Calculated properties

Task: estimate the r2SCAN meta-GGA result for the (20$\bar{1}$) face of Hf$_5$ZrN$_5$ [C2/m].
Answer: surface energy 1.72 J/m²

Q: What does r2SCAN meta-GGA give for Si$_2$Te [Cmcm]?
A: The density is 3.81 g/cm³, the energy above competing phases is 64 meV/atom and the cohesive energy is 3.88 eV/atom.